Simulation summary

PBEsol on r²SCAN geometries run on single interstitial P atom in a-Ni50Zr50, geometry-optimized from the largest cavities, site average (remark: the same calculation in r2SCAN missed its lab check; a learned potential made the glass; single hops understate the barrier to diffusion) finished: barrier of the easiest single hop = 0.91 eV